Computed values

formula	space group	case	theory	mean LTC in 50 nm grains at 300 K from Boltzmann transport calculations using a machine-learned force field [W/m-K]
FeAs₂ (iron diarsenide)	Pnnm, orthorhombic	temperature: 300, grain: 50	Boltzmann equation in PET-MAD, on a structure that the potential relaxed and DFT didn't	15.70
YIn5N6	P31m	temperature: 300, grain: 50	Boltzmann equation in PET-MAD, on a structure that the potential relaxed and DFT didn't	14.95